Calculated properties

α-cristobalite SiO2(101) surface with 4.9 single silanol groups/nm², reaction O-SiH2(SiH3)* + H2O → O-SiH2(OH)* + SiH4 (co-reactant's ligand exchange; following O-H* + Si3H8 → O-SiH2(SiH3)* + SiH4; the grafted Si is bonded to one O of the surface), in-plane supercell area of 1.63 nm²
functional: rev-vdW-DF2//r2SCAN+rVV10
remark: r2SCAN+rVV10 missed its lab check on barriers
activation energy E_a measured from the adsorbed state: 1.48 eV
ΔE_TS (vs. separated reactants): 0.81 eV
reverse barrier from the adsorbed products: 2.37 eV

adsorbate-free Ge(100)-p(2×2) with tilted Ge–Ge dimers, etch step COF2(g) → COF (on 1 Ge) + F (on 1 Ge) (COF2 breaking its C-F bond), simulation cell of 1.28 nm²
functional: HSE06-D3(BJ)//r2SCAN+rVV10
remark: not checked against measurements; the path starts from an adduct; the saddle covers only a later part of the step
E_a (from the adsorbed state): 0.40 eV
ΔE_TS vs. isolated reactants: 0.06 eV
E_a,overall (largest value of later-state energy minus earlier-state energy): 0.40 eV